KZn(BH₄)Cl₂ (P2₁/m, #11), (101̄)-oriented surface, terminated by Cl over H and ZnBH₂ by r²SCAN → change in distance of the outermost Cl atoms from the slab midplane on relaxation -0.24 Å
natisite-type Na₂TiGeO₅, (101)-oriented surface, terminated by a half-occupied layer of Na over 2 O by r²SCAN → change in distance of the outermost Na atoms from the slab midplane on relaxation -0.32 Å
Ca₂SbF (Cmce, #64), (110)-oriented surface, terminated by Sb over Ca by r²SCAN+rVV10 → change in distance of the outermost Sb atoms from the slab midplane on relaxation 0.06 Å
ZnSnP2 (P-4m2), (001) surface, ending in half a plane of Zn over P by r²SCAN → change in distance of the outermost Zn atoms from the slab midplane on relaxation -1.00 Å
RbPbIO₆ (P6₃22, #182), (0001)-oriented surface, terminated by a half-occupied layer of Rb over 3 O by r²SCAN → change in distance of the outermost Rb atoms from the slab midplane on relaxation -0.33 Å
AgInTiS₃ (silver indium titanium sulfide) (Cmcm, #63), (001)-oriented surface, terminated by a half-occupied layer of AgInS over S by r²SCAN → change in distance of the outermost Ag atoms from the slab midplane on relaxation -0.51 Å, change in distance of the outermost In atoms from the slab midplane on relaxation -0.17 Å, change in distance of the outermost S atoms from the slab midplane on relaxation 0.24 Å
Ca₄Pd₄Si₃ (calcium palladium silicide) (C2/c, #15), (201̄)-oriented surface, terminated by Ca over Ca and Pd by r²SCAN → change in distance of the outermost Ca atoms from the slab midplane on relaxation -0.12 Å
barium squarate (BaC₄O₄) (I4/mcm, #140), (100)-oriented surface, terminated by 2 O over 2 C by r²SCAN → change in distance of the outermost O atoms from the slab midplane on relaxation -0.13 Å
Cu₄SiP₈ (I4₁/a, #88), (110)-oriented surface, terminated by Cu over P, Cu and P by r²SCAN → change in distance of the outermost Cu atoms from the slab midplane on relaxation -1.03 Å
arsenopyrite-type RuSbTe (P2₁/c, #14), (100)-oriented surface, terminated by Te over Ru by r²SCAN → change in distance of the outermost Te atoms from the slab midplane on relaxation -0.10 Å
CsCu₂Br₃ (cesium copper bromide) (Cmcm, #63), (010)-oriented surface, terminated by Cs over Br by r²SCAN+rVV10 → change in distance of the outermost Cs atoms from the slab midplane on relaxation -0.46 Å
Ni₂SbTe₂ (P6₃/mmc, #194), (0001)-oriented surface, terminated by Te over Ni by r²SCAN+rVV10 → change in distance of the outermost Te atoms from the slab midplane on relaxation 0.02 Å
BaLaCuS₃ (barium lanthanum copper sulfide) (Pnma, #62), (100)-oriented surface, terminated by Ba over S, LaS, Cu and S by r²SCAN → change in distance of the outermost Ba atoms from the slab midplane on relaxation -0.51 Å
CuNbO3F (P-1), (001) surface, ending in O over F by r²SCAN → change in distance of the outermost O atoms from the slab midplane on relaxation -0.01 Å
In₂SbAs (I4̄2d, #122), (110)-oriented surface, terminated by In over SbAs by r²SCAN+rVV10 → change in distance of the outermost In atoms from the slab midplane on relaxation -0.59 Å
keutschite (AgCu₂AsS₄), (001)-oriented surface, terminated by a half-occupied layer of Cu over 2 S by r²SCAN → change in distance of the outermost Cu atoms from the slab midplane on relaxation -1.05 Å
CsAlCl4 (Pnma), (001) surface, ending in Cl over Cl and CsCl2 by r²SCAN+rVV10 → change in distance of the outermost Cl atoms from the slab midplane on relaxation 0.08 Å
dicobalt nitride (Co₂N) (Pnnm, #58), (100)-oriented surface, terminated by a half-occupied layer of N over Co by r²SCAN → change in distance of the outermost N atoms from the slab midplane on relaxation -0.16 Å
rhenium dioxide trifluoride (ReO₂F₃) (P2₁/c, #14), (001)-oriented surface, terminated by O over O and F by r²SCAN+rVV10 → change in distance of the outermost O atoms from the slab midplane on relaxation 0.00 Å
Li-Rh-Ga compound LiRhGa₂ (Fm3̄m, #225), (111)-oriented surface, terminated by a half-occupied layer of Li over Ga by r²SCAN → change in distance of the outermost Li atoms from the slab midplane on relaxation 0.05 Å
monoclinic AlNbO4 (C2/m), (111) surface, ending in O over NbO and Al by r²SCAN → change in distance of the outermost O atoms from the slab midplane on relaxation -0.12 Å
Cu2ZnSnTe2Se2 (C2), (001) surface, ending in half a plane of Zn over Te by r²SCAN+rVV10 → change in distance of the outermost Zn atoms from the slab midplane on relaxation -1.76 Å
Cs2MgCl4 (Pnma), (100) surface, ending in Cs over half a plane of Cl and Cs by r²SCAN+rVV10 → change in distance of the outermost Cs atoms from the slab midplane on relaxation -0.02 Å
TaNb2Mo3 (P4/mmm), (103) surface, ending in TaNb2Mo3 over TaNb2Mo3 by r²SCAN → change in distance of the outermost Nb atoms from the slab midplane on relaxation -0.05 Å, change in distance of the outermost Mo atoms from the slab midplane on relaxation -0.05 Å, change in distance of the outermost Ta atoms from the slab midplane on relaxation -0.08 Å
HgSnSe (Cmme), (110) surface, ending in half a plane of SnSe over Hg by r²SCAN+rVV10 → change in distance of the outermost Sn atoms from the slab midplane on relaxation -0.18 Å, change in distance of the outermost Se atoms from the slab midplane on relaxation -0.08 Å
ThCr2Si2-type BaRu₂As₂, (103)-oriented surface, terminated by Ru over As by r²SCAN → change in distance of the outermost Ru atoms from the slab midplane on relaxation -0.20 Å
BaIr₂Si₂ (barium iridium silicide) (P2₁/c, #14), (001)-oriented surface, terminated by a half-occupied layer of Ba over Ir, Si, Ir, Si, Si, Ir, Si, Ir, 2 Ba and Ir by r²SCAN → change in distance of the outermost Ba atoms from the slab midplane on relaxation -0.03 Å
Pd₅InP (palladium indium phosphide) (P4/mmm, #123), (100)-oriented surface, terminated by a half-occupied layer of Pd₂In over Pd₃P by r²SCAN → change in distance of the outermost Pd atoms from the slab midplane on relaxation -0.17 Å, change in distance of the outermost In atoms from the slab midplane on relaxation -0.07 Å
Na₂BeGeO₄ (P2₁/c, #14), (001)-oriented surface, terminated by O over Be by r²SCAN → change in distance of the outermost O atoms from the slab midplane on relaxation -0.02 Å
Si₂NCl₅ (P2₁/c, #14), (010)-oriented surface, terminated by Cl over Cl and Cl by r²SCAN+rVV10 → change in distance of the outermost Cl atoms from the slab midplane on relaxation 0.00 Å
Sr3SiO (Pnma), (001) surface, ending in 2 Sr over Sr by r²SCAN+rVV10 → change in distance of the outermost Sr atoms from the slab midplane on relaxation -0.28 Å
copper diselenite (CuSe₂O₅) (C2/c, #15), (110)-oriented surface, terminated by O over Se and 2 O by r²SCAN+rVV10 → change in distance of the outermost O atoms from the slab midplane on relaxation 0.02 Å